Simulation summary

r2SCAN+SOC predicts that the point defect Mo_{Zr} in trigonal Sc2ZrN3 (space group P-3m1, no. 164) (substitution level 1/4) has an energy of substitution of 3.2 eV.
r2SCAN+rVV10 predicts that the point defect Mo_{Ti} (site 1 of 3) in tetragonal Ti4CoCu3 (space group P4mm, no. 99) (substitution level 1/16) has an energy of substitution of 0.2 eV.
PBEsol gives the point defect As_{P} (site 1 of 3) in hexagonal Ce2Fe12P7 (space group P-6, no. 174) (substitution level 1/14) an energy of substitution of 1.5 eV.
HSE06 predicts that the point defect Si_{Ge} in orthorhombic Na2Ga2GeS6 (space group Fdd2, no. 43) (substitution level 1/4) has an energy of substitution of -1.1 eV.
mBEEF gives the point defect H_{O} (4-fold site) in InVO4-V (substitution level 1/32) (remark: doubtful: it includes the strain energy of another functional's geometry) an energy of substitution of 3.0 eV.
HSE06 gives the point defect Li_{Ag} in cubic LaYAg2 (space group Fm-3m, no. 225) (substitution level 1/16) an energy of substitution of 0.7 eV.
vdW-DF-C09 predicts that the point defect S_{As} in tetragonal ordered GaP0.25As0.5Sb0.25 (space group P-4m2, no. 115) (substitution level 1/8) (remark: doubtful: it includes the strain energy of another functional's geometry) has an energy of substitution of -0.2 eV.
PET-OMat-S+D3(BJ) (machine-learned potential) predicts that the point defect Sr_{Mg} in MgAl2O4 spinel (space group Fd-3m, no. 227) (substitution level 1/8) has an energy of substitution of 1.9 eV.